According to r²SCAN, orthorhombic Ti2Nb3B6 in Cmmm, no. 65 has a formation energy per atom of -0.92 eV per atom.